First-principles data

At the GGA-PBEsol level, copper cobalt tin selenide [Fmm2] (-1.5% uniaxial strain along [001]) shows an electronic DOS in a window of about ±0.4 eV centered on the Fermi energy of 0.494 states/eV per atom, a highest spin magnetic moment among all atomic sites of 1.777 μB, a strain energy E_s of 0.586 meV/atom and a uniaxial stress σ (positive in tension) of -0.556 GPa.

According to AM05, NbO8Ti2V [Pmmm] has an electronic DOS in a window of about ±0.4 eV centered on the Fermi energy of 0.423 states/eV per atom, an electron spin polarization in an energy window around E_F of 59.82 % and a highest spin magnetic moment among all atomic sites of 1.221 μB.

At the GGA-PBEsol level, BiNi2Sn [P-6m2] shows an electronic DOS in a window of about ±0.4 eV centered on the Fermi energy of 0.549 states/eV per atom.

According to revPBE, PbSi2 [P3m1] (on the lattice of SnSi2) has an electronic DOS in a window of about ±0.4 eV centered on the Fermi energy of 0.267 states/eV per atom.